DFT results

At the DFT (PBEsol) level, a neutral vacancy on the barium sublattice (VBa) in Ba<sub>2</sub>ZrTiO<sub>6</sub> (space group Fm-3m) (40-atom supercell) (remark: doubtful: the moment doesn't fit the electron count, so bands are partly filled on this k-mesh) shows a net spin moment of the cell of 0.663 μB and a largest spin moment on one atom of 0.029 μB.
At the DFT (PBE) level, selenium-site arsenic (AsSe) in wurtzite cadmium selenide (space group P6<sub>3</sub>mc) (1 out of 18) (remark: doubtful) shows a net spin moment of the cell of 0.304 μB and a largest spin moment on one atom of 0.108 μB.
According to DFT (PBEsol), arsenic-site tellurium (TeAs) in Sr<sub>4</sub>As<sub>2</sub>O (space group I4/mmm) (1 out of 10) (remark: doubtful) has a net spin moment of the cell of 0.134 μB and a largest spin moment on one atom of 0.003 μB.
At the PBEsol+D3 level, cadmium-site indium (InCd) in ordered Mg<sub>0.75</sub>Cd<sub>0.25</sub>S (space group R3m) (1-in-4 doping, with -1.5% equibiaxial strain parallel to (111)) (remark: doubtful) shows a net spin moment of the cell of 0.926 μB.